According to r2SCAN+rVV10, the Pt(111)/wz-Al₀.₆₇Sc₀.₃₃N(0001)/Pt(111) heterostructure under short-circuit conditions (8 cation planes thick, ordered alloy with zigzag chains of the rarer cation, fcc Pt strained to fit the film, abrupt single-domain model, polarized from bottom to top, with one added N atom in the top electrode, one per 55 Å², neutral cell, planes counted from the interface that the polarization points away from) (remark: not checked against measurements) has a band shift due to the defect at cation plane 1, relative to EF of -0.02 eV, a band shift due to the defect at cation plane 2, relative to EF of -0.04 eV, a band shift due to the defect at cation plane 3, relative to EF of -0.07 eV, a band shift due to the defect at cation plane 4, relative to EF of -0.08 eV, a band shift due to the defect at cation plane 5, relative to EF of -0.10 eV and a band shift due to the defect at cation plane 6, relative to EF of -0.14 eV. At the r2SCAN+rVV10 level, the band of the bend of OH bonded to Si (the highest in wavenumber of 3 such; one mode per cell) at the reacting site before the step Sn-O-H* + HfCl4 → Sn-O-HfCl3* + HCl (earlier: SnCl4 binds at O-H and loses Cl as HCl, then H2O replaces the grafted group's Cl with OH, releasing HCl (three times)) on SiO₂(101) (α-cristobalite, 4.9 single silanols/nm²) (1.6 nm² cell) (remark: such values missed their lab check in r2SCAN+rVV10) shows a harmonic frequency ω of 1100 cm-1 and a vibrational wavenumber in the harmonic approximation with hydrogen exchanged for deuterium of 816 cm-1. At the r2SCAN+rVV10 level, planar-constrained hexagonal h-AlN with 8.33% of the cations replaced by Y (clamped to the wurtzite phase's (0001) plane at -3% biaxial strain, one quasi-random Al44Y4N48 cell) shows an average Bader charge per Al atom of 2.49 e, an average Bader charge per Y atom of 2.01 e and an average Bader charge per N atom of -2.45 e. At the rev-vdW-DF2//r2SCAN+rVV10 level, the ligand transfer Cl* + Ga(CH3)3 → CH3* + GaCl(CH3)2, which hands CH3 to a top Mg atom (originally bonded to 5 Cl) on MgCl₂ (101̄4) (1.56 nm² cell) (remark: r2SCAN+rVV10 missed its lab check on barriers; no saddle was found) shows an intrinsic barrier from the adsorbed state of 1.71 eV and a maximum energy climb along the path through desorption, from any state to a later one of 1.71 eV. According to r2SCAN meta-GGA, N on O's site next to a vacancy of O in β-Ga2O3 in C2/m (on the O site with 3 Ga neighbours at a mean 1.91 Å and the O site with 4 Ga neighbours at a mean 2.01 Å, net spin 0 μB at charge +1 and 1 μB at charge 0, in a metastable form at charge +1) (remark: one charge is never the lowest (negative U); one vibration describes it poorly; from an extrapolated curve; such values missed their lab check) has a Huang–Rhys factor in charge state 0, starting from the geometry of charge state +1 of 100. At the RPBE on r2SCAN geometries level, one impact of a neutral 25 eV Ar atom on Si(100)-(2×1), with one OH and one H on each dimer, and every OH on the same side of the row, after 3.4 exchanges per nm² of OH for Cl (incident along the normal, on a line that passes 1.39 Å from Cl 1.9 Å above the top and 1.74 Å from Si 0.1 Å below the top, slab at 0 K, at the moment of the greatest force on the projectile) (remark: not checked against measurements; one trajectory, not a mean) shows a potential energy change ΔE_pot from the resting slab and far-off projectile of 6.48 eV. At the HSE06 hybrid DFT level, Ge on Al's site next to N on O's site in alpha-Al2O3 in R-3c (charge +1, spin 1/2, about C1 symmetry, nucleus: Ge with 1 N at 1.85 Å and 5 O at 1.85 to 1.99 Å, part of the defect, 1.85 Å from the atom with the most spin) (remark: the isotropic part lacks core polarization) shows a smallest-magnitude principal value of the ⁷³Ge hyperfine tensor of 18.8 MHz, a ⁷³Ge hyperfine principal value A2 (ordered by magnitude) of 19.1 MHz and a principal ⁷³Ge HFCC of greatest magnitude of 20.0 MHz. According to RPBE//rev-vdW-DF2, the Ir(111) surface step CH₃CH₂OH(a) → CH₃CHOH(a) + H(a) (1.9 MeCp/nm² preadsorbed) (1.61 nm² cell) (remark: it binds differently on the clean surface; the clean surface's cell may differ in width) has a ΔEa,app (covered − clean), with gas-phase reference states of 0.33 eV. According to PBEsol on HSE06 geometries, the F_O–Si_La pair in hexagonal La₂O₃ (charge +1, spin 1/2, on the O site with 6 La at a mean 2.73 Å, about C1 symmetry, nucleus: La with 7 O at 2.33 to 2.77 Å, 6.69 Å from the atom with the most spin) (remark: this charge is never the stable one; the cell is far too small for this state) has a Voronoi atomic spin population ρ of 0.008 electrons. According to harmonic transition-state theory on optB88-vdW//rev-vdW-DF2, the reaction Ru(cymene)(chd)* → Ru(cyclo[C(CH(CH2)(CH3))CHCHC(CH3)CHCH])(chd)* + H* on Ru(10-15) precovered with 0.6 cymene per nm² (1.69 nm² cell, chd: 1,3-cyclohexadiene, cymene: p-cymene) (remark: the same calculation in rev-vdW-DF2 missed its lab check on clean surfaces' barriers; an adsorbate's ring lies on the surface, and has nearly left its metal; it may split as it lands; the search may have missed a lower arrangement of the layer; may be too fast, as any rise to the separated fragments isn't counted) has a log10 k_fwd (s⁻¹) at 200 °C of 6.3, a log10 k_fwd (s⁻¹) at 300 °C of 7.5 and a log10 k_fwd (s⁻¹) at 400 °C of 8.3. At the HSE06 hybrid DFT level, interstitial O near the a-SiO₂/a-InGaZnO₄ interface in structure model 2 (0.4 Å into the amorphous SiO2 from interface 2, bonded to 2 O at charge +2, bonded to 1 Si + 2 Zn at charge -2) (remark: one site in one model; includes a wider rearrangement of the stack; the defect moves or rebonds away from this site; not converged with the cell's size; this method missed its lab check) shows a Hubbard U of the defect level, U_eff, with q = -1 as the middle charge state of 0.25 eV. According to B3LYP-D4/C-PCM, the third transition state in the aqueous cleavage of the Si-Si bond of SiH(OSiH3)(SiH3)-SiH3 (a cluster model of silicon's native oxide) by NH2O⁻ (3 further explicit waters, etchant at 1 mol/L, associative path; at this point: H transfer) has a length of the Si–Si bond to the leaving group of 4.357 angstrom and an imaginary frequency magnitude of 1297 cm-1.